Simulation summary

[r2SCAN molecular dynamics] GaN(0001) surface with Cl at three-quarter coverage with respect to the top Ga layer, one impact of a neutral 25 eV Ar atom, incident along the normal, aimed at a point 0.1 Å from the highest atom, which is Cl, on a line that passes 0.13 Å from Cl 2.1 Å above the top and 0.40 Å from Ga at the top, slab at 0 K (remark: the total energy wasn't well conserved; one trajectory, not a mean): kinetic energy of the atoms that stay (at the run's end, after 500 fs) = 7.20 eV, gain in potential energy (at the run's end, after 500 fs) = 8.28 eV, energy carried off by the damping that stands for the surrounding solid (at the run's end, after 500 fs) = 7.79 eV
[PBEsol ΔSCF on r2SCAN+rVV10 geometries] hydroxylated α-Al2O3(0001) slab carrying 15.3 bridging OH groups per square nanometer of surface, Al atom (in C4H10AlO; bonded to O and C, and to 2 O of the surface) of the adsorbed product of the step O-AlEt2* + H2O2 → O-AlEt(OEt)* + H2O (earlier: AlEt3 monomer binds at O-H and loses Et as C2H6), coverage 0.73 per nm² (remark: its lab check passed, but had no case like this; its calibration, in a metal, may not carry over; the product may have lower forms): core-level Al 2p3/2 binding energy (from the vacuum level of the adsorbate-free surface, calibrated to one measured line) = 77.27 eV
[DFT (r2SCAN)] AlP (F-43m) with Mg on 6.25% of the Al sites (1.5×10²¹ cm⁻³), periodic array of neutral dopants, at the undoped r2SCAN lattice, no spin-orbit coupling (remark: not checked against measurements): Fermi level below the valence band edge (undoped host with as many holes in rigid bands) = 0.207 eV, density of states at the Fermi level (undoped host with as many holes in rigid bands) = 1.1e+22 per eV per cm³
[HSE06 ΔSCF on r2SCAN+rVV10 geometries] surface-fluorinated (-111)-oriented monoclinic HfO2 (fluorine areal density 18.3 nm⁻²), surface Hf atom (bonded to 5 F and 3 O; 2.1 Å below the adsorbate-free surface's top heavy atom; one of 2 alike) beside intact adsorbed TiCl4, coverage 0.76 per nm² (remark: its lab check passed, but had no case like this; the surface is metastable, as it has a lower form; partly dissociated, with a bond stretched by over 18%; its calibration, in a metal, may not carry over; a bond of the surface opens; less sure for a transition metal in a compound): core-level Hf 4f7/2 binding energy (from the vacuum level of the adsorbate-free surface, calibrated to one measured line) = 24.39 eV